First-principles data

formula  system  theory  Hf Hirshfeld charge [e]  algebraically smallest Hirshfeld charge of an individual chlorine atom [e]  most positive Hirshfeld charge on a single Cl atom [e]  Hirshfeld ρs(Hf)  least positive Hirshfeld spin population of any chlorine atom  highest Hirshfeld spin population among the chlorine atoms
gaseous HfCl4(NCMe)⁻  doublet, rearranged, anion of: (acetonitrile)tetrachlorohafnium  ωB97X-D3(BJ)  0.51  -0.34  -0.28  0.24  0.01  0.03